DFT results

crystal	symmetry	theory	result
AgCu3F7	P-1	DFT-r2SCAN	hole mass m<sub>h</sub> at 22 degrees from [11−1] 5.6 m₀; hole mass m<sub>h</sub> at 13 degrees from [1−11] 20 m₀
Cu<sub>2</sub>PdF<sub>8</sub>	#14	DFT-r2SCAN	hole mass m<sub>h</sub> at 2 degrees from [101] 39 m₀; m*<sub>h</sub>,b 44 m₀
C10H26Co3N4O20P4	P-1	r²SCAN+U+rVV10	hole effective mass at 25° from the a axis 7.4 m₀; hole mass m<sub>h</sub> at 5 degrees from [10−1] 14 m₀
RbMnW<sub>2</sub>O<sub>8</sub>	#12	r²SCAN+U	hole eff. mass (a direction) 3.2 m₀; m*<sub>h</sub>,b 9.4 m₀
Na<sub>3</sub>YIn<sub>2</sub>O<sub>6</sub>	#12	DFT-r2SCAN	hole eff. mass (a direction) 3.0 m₀; m*<sub>h</sub>,b 3.5 m₀; hole effective mass perpendicular to the ab plane 21 m₀
CaFe2Ti2(PO4)6	R3	r²SCAN+U	hole effective mass in the ab plane 8.3 m₀; m*<sub>h</sub>,∥c 9.6 m₀
C18H16BNO4	Cc	r²SCAN+rVV10	hole effective mass along [10−1] 21 m₀
C<sub>13</sub>H<sub>17</sub>BrCl<sub>2</sub>N<sub>2</sub>OPtS	#2	r²SCAN+rVV10	effective hole mass along a direction 3 degrees from the crystallographic b axis 5.3 m₀